DFT results

Al grain-boundary diffusion in fcc Rh along the Σ5 (310)[001] symmetric tilt boundary was studied in DFT-r2SCAN (remark: this method missed its lab check), where its E(substitutional Al) − E(most stable Al state there) equals 0.00 eV, its substitutional aluminum–rhodium vacancy pair energy relative to the most stable aluminum state there equals 1.30 eV and its excess energy of interstitial or interstitialcy Al over the most favorable Al state there equals 0.57 eV. Al diffusion along the coincidence interface of Cu(111) with two sheets of 2H-MoS2 (coincidence-site match of 19:12 surface cells, θ = 6.6°, MoS2 strain -0.2%, -0.2%) was studied in rev-vdW-DF2 (remark: the same calculation in r2SCAN missed its lab check; an idealized interface), where its E(substitutional Al) − E(most stable Al state there) equals 0.00 eV and its substitutional aluminum–copper vacancy pair energy relative to the most stable aluminum state there equals 0.39 eV.